Pd2Ag3Au4 (space group #12); r²SCAN; σ_abs/V for a small spherical nanoparticle in water at λ = 400–700 nm 25 μm²/μm³; σ_abs/V for a small spherical nanoparticle in water at λ = 700–1350 nm 5.3 μm²/μm³
Sr2ZnAl (space group Amm2); r²SCAN; σ_abs/V for a small spherical nanoparticle in water at λ = 400–700 nm 27 μm²/μm³; σ_abs/V for a small spherical nanoparticle in water at λ = 700–1350 nm 9.0 μm²/μm³
CaLaIn2 (space group #225); r²SCAN; σ_abs/V for a small spherical nanoparticle in water at λ = 400–700 nm 19 μm²/μm³; σ_abs/V for a small spherical nanoparticle in water at λ = 700–1350 nm 5.8 μm²/μm³
MgNiAs (space group #62); r²SCAN; σ_abs/V for a small spherical nanoparticle in water at λ = 400–700 nm 13 μm²/μm³; σ_abs/V for a small spherical nanoparticle in water at λ = 700–1350 nm 11 μm²/μm³
TaNiCu2 (space group #59); r²SCAN; σ_abs/V for a small spherical nanoparticle in water at λ = 400–700 nm 12 μm²/μm³; σ_abs/V for a small spherical nanoparticle in water at λ = 700–1350 nm 3.9 μm²/μm³
Hf3Pt12Sn (space group #123); r²SCAN; σ_abs/V for a small spherical nanoparticle in water at λ = 400–700 nm 7.5 μm²/μm³; σ_abs/V for a small spherical nanoparticle in water at λ = 700–1350 nm 1.9 μm²/μm³
Sr2Zn3Al (space group #69); r²SCAN; σ_abs/V for a small spherical nanoparticle in water at λ = 400–700 nm 40 μm²/μm³; σ_abs/V for a small spherical nanoparticle in water at λ = 700–1350 nm 4.4 μm²/μm³
Ca3Ag8Ga3 (space group #71); r²SCAN; σ_abs/V for a small spherical nanoparticle in water at λ = 400–700 nm 23 μm²/μm³; σ_abs/V for a small spherical nanoparticle in water at λ = 700–1350 nm 3.0 μm²/μm³
Y2ZrAs3 (space group #139); r²SCAN; σ_abs/V for a small spherical nanoparticle in water at λ = 400–700 nm 12 μm²/μm³; σ_abs/V for a small spherical nanoparticle in water at λ = 700–1350 nm 10 μm²/μm³
FrZn3F9 (space group #191); r²SCAN; σ_abs/V for a small spherical nanoparticle in water at λ = 400–700 nm 15 μm²/μm³; σ_abs/V for a small spherical nanoparticle in water at λ = 700–1350 nm 45 μm²/μm³
MgMn2Ni9 (space group #123); r²SCAN; σ_abs/V for a small spherical nanoparticle in water at λ = 400–700 nm 13 μm²/μm³; σ_abs/V for a small spherical nanoparticle in water at λ = 700–1350 nm 5.0 μm²/μm³
Nb2VGa2 (space group P4/mbm); r²SCAN; σ_abs/V for a small spherical nanoparticle in water at λ = 400–700 nm 12 μm²/μm³; σ_abs/V for a small spherical nanoparticle in water at λ = 700–1350 nm 4.9 μm²/μm³